DFT results

Task: estimate the PBE result for rhombohedral Zn2HfSnO6 [No. 146] ((0001) plane strained biaxially by -1%).
Answer: energy relative to the unstrained cell 2.455 meV/atom and mean in-plane stress, positive in tension -3.291 GPa

Q: What does optB88-vdW give for hexagonal Ga2NP [No. 187] (at the lattice parameters of Al2NP)?
A: The calculated band gap is 0.00 eV.

Task: estimate the PBE result for orthorhombic LuCo4As2 [No. 31].
Answer: formation energy -0.49 eV/atom

Task: estimate the PBE+D3(BJ) result for GaB7N4P4 [Pmm2] (at 2 GPa).
Answer: lattice constant a 5.873 Å, lattice constant b 6.263 Å, lattice constant c 5.109 Å, density 2.874 g/cm³, mean distance to the nearest neighbour 1.593 Å and shortest distance from B to its first shell of neighbours 1.438 Å

Q: What does SevenNet-l3i5 (machine-learned potential) give for monoclinic YGaAl2N4 [No. 10]?
A: The volume is 10.3 Å³/atom.

Task: estimate the PBE result for Li2PbSn [P4/mmm] (remark: doubtful: the k-mesh, or the interpolation on it, may be too coarse).
Answer: density of states within about 0.2 eV of the Fermi level 0.402 states/eV per atom and mean Fermi velocity 9.949 10⁵ m/s

Q: What does PBEsol give for tetragonal LaCuTa2O7 [No. 119]?
A: The volume is 13.0 Å³/atom.

Task: estimate the r2SCAN result for orthorhombic Cd4HgSe2Te3 [No. 44] ((100) plane strained biaxially by +1%).
Answer: volume 33.1 Å³/atom